formula; symmetry; case; method; remark; result
gallium(III) nitride; -; W-on-Ga substitution, charge +2, spin 1/2, about Cs symmetry, nucleus: N with 1 W at 1.93 Å and 3 Ga at 2.01 to 2.03 Å, 1.93 Å from the atom with the most spin; r2SCAN on HSE06 geometries; -; "quadrupole coupling eQVzz/h of ¹⁴N 0.69 MHz; net spin on the atom (in its Voronoi cell) 0.046 electrons"
beta-trisilicon tetranitride; P6_3/m; Pd-on-Si substitution, charge -3, spin 1/2, about C1 symmetry, nucleus: N with 3 Si at 1.68 to 2.12 Å and 1 Pd at 2.06 Å, 2.06 Å from the atom with the most spin; r2SCAN on HSE06 geometries; -; "quadrupole coupling eQVzz/h of ¹⁴N 1.12 MHz; net spin on the atom (in its Voronoi cell) 0.035 electrons"
sinoite (disilicon dinitride oxide); -; O-Al pair (O_{N}–Al_{Si}), charge -1, spin 1/2, about C1 symmetry, nucleus: N with 3 Si at 1.72 to 1.75 Å, 1.75 Å from the atom with the most spin; r2SCAN on HSE06 geometries; this charge is never the stable one; "quadrupole coupling eQVzz/h of ¹⁴N -2.12 MHz; net spin on the atom (in its Voronoi cell) 0.061 electrons"
aluminium nitride; -; Mg-Mg pair (Mg_{Al}–Mg_{Al}), charge -1, spin 1/2, about Cs symmetry, nucleus: N with 4 Al at 1.88 to 1.90 Å, 2.94 Å from the atom with the most spin, mean of 2 alike; r2SCAN on HSE06 geometries; -; "quadrupole coupling eQVzz/h of ¹⁴N 0.14 MHz; net spin on the atom (in its Voronoi cell) 0.029 electrons"
c-boron nitride; -; vacancy-Si pair (V_{N}–Si_{B}), charge 0, spin 1, about C3v symmetry, nucleus: N with 4 B at 1.56 to 1.58 Å, 3.39 Å from the atom with the most spin, mean of 3 alike; PBEsol on HSE06 geometries; the sign means little, as η is near 1; quadrupole coupling eQVzz/h of ¹⁴N 0.27 MHz